When the surface reaction CHICO(ads) + O(ads) → CICO(ads) + OH(ads) on Ru(0001) is calculated with r²SCAN+rVV10//rev-vdW-DF2 (remark: not checked against measurements), the reaction energy (each species adsorbed separately) is 4.45 eV. We ran optB88-vdW//rev-vdW-DF2 on NH$_{2}$NH* → NH$_{2}$* + NH* on Mo(111) (remark: not checked against measurements) and found that its reaction energy (each species adsorbed separately) is -1.98 eV.